Computed values

Formula & Space group & System & Method & Result \\
\hline
SnPt2MgSr & No. 119 & - & DFT-r2SCAN & density of states within about 0.2 eV of the Fermi energy 0.429 states/eV per atom; intraband plasma frequency ω_p (isotropic average) 5.129 eV; basal-plane Drude plasma energy ħω_p 5.355 eV; unscreened plasma frequency along c 4.644 eV; ρ_0λ averaged over transport directions 13.92 10⁻¹⁶ Ω m²; ρ_0λ within the basal plane 12.28 10⁻¹⁶ Ω m² \\
Si2CGe & No. 156 & (0001) biaxial strain, ε = +2.4% & AM05 & density of states within about 0.2 eV of the Fermi energy 0.236 states/eV per atom; Fermi-surface average of v_F 4.672 10⁵ m/s; intraband plasma frequency ω_p (isotropic average) 3.215 eV; basal-plane Drude plasma energy ħω_p 3.707 eV; unscreened plasma frequency along c 1.878 eV; ρ_0λ averaged over transport directions 25.23 10⁻¹⁶ Ω m² \\
AgErS2 & R-3m & - & PBEsol+SOC & density of states within about 0.2 eV of the Fermi energy 1.481 states/eV per atom; maximum local spin moment 2.499 μ_B; highest atom-resolved orbital moment m_L in absolute value 3.154 μ_B \\
La2PdCuGe2 & P-6m2 & +2.4% uniaxial strain along [1-100], other dimensions held & DFT-HSE06 & density of states within about 0.2 eV of the Fermi energy 0.373 states/eV per atom; ΔE vs. the undeformed cell 5.930 meV atom⁻¹; tension-positive uniaxial stress 3.467 GPa \\
NiRaBr6 & No. 166 & - & DFT-PBEsol & density of states within about 0.2 eV of the Fermi energy 0.411 states/eV per atom \\
ZnFe2MnN & No. 123 & (110) biaxial strain, ε = -1% & DFT-PBEsol & density of states within about 0.2 eV of the Fermi energy 0.788 states/eV per atom; degree of spin polarisation around E_F -11.19 %; maximum local spin moment 1.229 μ_B; ΔE vs. the undeformed cell 2.622 meV atom⁻¹; average in-plane stress (tensile positive) -4.275 GPa \\
B4N2PAs & No. 156 & sheared by +1.5% between the [11-20] and [0001] axes & DFT-PBEsol & density of states within about 0.2 eV of the Fermi energy 0.086 states/eV per atom; ΔE vs. the undeformed cell 0.928 meV atom⁻¹; shear component of the stress tensor 2.171 GPa \\
AuGaTe2 & P1 & - & HSE06+D3(BJ) & density of states within about 0.2 eV of the Fermi energy 0.019 states/eV per atom \\
GaRuAl & No. 47 & - & DFT-r2SCAN & density of states within about 0.2 eV of the Fermi energy 0.338 states/eV per atom; Fermi-surface average of v_F 8.600 10⁵ m/s; intraband plasma frequency ω_p (isotropic average) 6.661 eV; ρ_0λ averaged over transport directions 10.21 10⁻¹⁶ Ω m² \\
alpha-tin & - & pressure: 0.5 GPa & DFT (LDA) & density of states within about 0.2 eV of the Fermi energy 0.057 states/eV per atom \\
V2TiSiC4 & No. 156 & - & DFT-HSE06 & density of states within about 0.2 eV of the Fermi energy 0.317 states/eV per atom; Voigt–Reuss–Hill shear modulus 76.63 GPa; Hill Young's modulus E_H 205.4 GPa; second-order elastic constant C11 354.5 GPa; second-order elastic constant C12 145.1 GPa; second-order elastic constant C13 140.3 GPa \\
Ga4InAsSb4 & No. 160 & - & DFT-PBEsol & density of states within about 0.2 eV of the Fermi energy 0.045 states/eV per atom; Voigt–Reuss–Hill shear modulus 28.18 GPa; Hill Young's modulus E_H 71.46 GPa; second-order elastic constant C11 91.16 GPa; second-order elastic constant C12 32.93 GPa; second-order elastic constant C13 27.42 GPa \\